Calculated properties

formula, symmetry, system, functional, remark, result
chalcostibite CuSbS2, Pnma, "Au substituting for Cu, 1 in 8", DFT-HSE06, doubtful: it includes the strain energy of another functional's geometry, substitutional energy 1.1 eV
Pb₄CdS₅, I4/m, -, PET-MAD-S 1.6 (machine-learned potential), -, heat of formation -0.7 eV atom⁻¹
Ti4Mn3Fe, P4/mmm, "Zr substituting for Ti (next to 8 Mn), 1 in 16", DFT-r2SCAN, doubtful, substitutional energy 0.8 eV
BaPd₆Si₄, P-6m2, "As incorporated on the Si sublattice (8-fold site), 1 in 12", DFT-r2SCAN, -, lattice parameter a 7.117 Å; cell length c 4.090 Å; average of the 8 shortest interatomic distances from the doping site 2.689 Å; ΔV/V (per-atom volumes) 0.699 %
TaNbWMo (110), P4mm, 4.5 Å film, DFT-PBEsol, -, DOS within ~0.2 eV of E_F 1.449 states/eV per atom
RbAg₃CdC₆N₆, P312, "neutral Li interstitial defect, 34-atom cell", DFT-HSE06, -, theoretical gap between the highest occupied and lowest unoccupied levels 0.000 eV
MgCoO₃ (0001), R-3, 9.0 Å film, HISS, -, largest single-site spin moment (m_max) 1.121 Bohr magnetons
Pd₈SbSe₂ (110), C2/m, 7.7 Å film, r2SCAN+SOC, -, work function φ 4.7 eV
Sc₂In₃ (110), P4/m, 10.0 Å film, DFT-PBEsol, -, surface energy γ 1.4 J m⁻²
Ti₂MoSi₂, P4/mbm, "W incorporated on the Mo sublattice, 1 in 6", MACE-MPA-0 (machine-learned potential), -, substitutional energy 0.2 eV
Sr₃AsBi (100), Pmmn, 7.2 Å film, DFT-r2SCAN, -, valence band maximum below the vacuum level 3.8 eV
Y₃Co (001), Pnma, 15.4 Å film, DFT-r2SCAN, -, DOS within ~0.2 eV of E_F 1.225 states/eV per atom
SiO2, Ibam, "Cd substituting for Si (site 2 of 2), 16.7% Cd", rSCAN, -, net spin magnetization integrated over the cell 2 Bohr magnetons; largest single-site spin moment (m_max) 0.565 Bohr magnetons
Mn₁₃Si₃, Pm-3m, "Mg incorporated on the Mn sublattice (site 2 of 4), 1 in 26", PET-OMat-S (machine-learned potential), -, substitutional energy 1.1 eV
Ca₄Ag₄Bi₃Sb, Pm, -, DFT-HSE06, "doubtful: the k-mesh, or the interpolation on it, may be too coarse", average volume per atom 26 Å^3/atom
YFe₄P₁₀Se₂, Imm2, close pair, PET-OMAD-S (machine-learned potential), -, pair interaction energy E_int (negative values indicate attraction) 0.319 eV
LuVO₃ perovskite (001), -, 10.3 Å film, DFT-HSE06, doubtful, electron affinity 2.5 eV
Ti₅Sn, -, "slab model of the (100) surface, about 8 Å thick, with Zr for the outermost Ti", DFT-PBEsol, -, nearest-neighbor distance averaged over all atoms 2.854 Å; geometric thickness (center to center of the outermost atoms) 6.617 Å; minimum distance d_min from a substitution site to any atom in the rest of the slab 2.862 Å
MnRh5In4, P4/mmm, -, DFT-PBEsol, without LO-TO splitting, highest Γ-point phonon frequency 248 cm-1
FeCoNiAl, F-43m, "neutral Ni antisite on the Al site, 32-atom cell", PBEsol+DMFT, -, max. long-lived d moment (PM state) 2.532 Bohr magnetons; max. instantaneous d moment 2.744 Bohr magnetons
Fe₃Co₂Ni₃ (110), P4mm, 6.9 Å film, GAM, -, net magnetization 1.8 μ_B/atom
Hf₆PdCu, C2/m, "Cd incorporated on the Cu sublattice, 1 in 4", DFT-PBEsol, -, substitutional energy 0.4 eV
PtPd₃Ga₄, R3, -, WC, -, DOS within ~0.4 eV of E_F 0.264 states/eV per atom
Ag2Al3, R-3m, "(10-11) surface, 10.2 Å film", EAM (force field), -, surface energy γ 1.1 J m⁻²
ZnV₂O₆, Amm2, "neutral O vacancy (2-fold site), 36-atom cell", optPBE-vdW, -, net spin magnetization integrated over the cell 1.993 Bohr magnetons; largest single-site spin moment (m_max) 0.891 Bohr magnetons
SnGe₇Se₈, Cm, -, rev-vdW-DF2, -, electron band mass 0.23 m_0
Zr4Al, I4/m, -, DFT-r2SCAN, -, lattice parameter a 7.082 Å; cell length c 4.322 Å; density 6.004 g/cm3; nearest-neighbor distance averaged over all atoms 3.028 Å; smallest interatomic separation 3.011 Å
Ta2NbMo5, I4/mmm, "(100) surface, 6.7 Å film", DFT-PBEsol, -, work function φ 4.8 eV
Mg2Zn3SSe4, R3m, "neutral S vacancy, 40-atom cell", DFT-r2SCAN, -, average outward movement of the atoms coordinating the defect site -0.034 Å; maximum host-atom displacement Δr_max 0.671 Å
BaRh₂In (10-10), R-3m, 4.0 Å film, DFT-PBEsol, -, surface energy γ 1.1 J m⁻²
SrNbIr₂Al, I-4m2, "Zr incorporated on the Nb sublattice, 1 in 5", DFT-PBEsol, -, substitutional energy -0.8 eV
Au₆AgSn₈, R-3, -, MS-PBEl, -, DOS within ~0.4 eV of E_F 0.392 states/eV per atom